migration of Ni atoms through the bulk copper lattice was studied in RPBE (remark: the same calculation in r2SCAN missed its lab check), where its E(substitutional Ni) − E(most stable Ni state there) equals 0.00 eV and its E(Ni_Cu + V_Cu pair) − E(most stable Ni state there) equals 0.99 eV.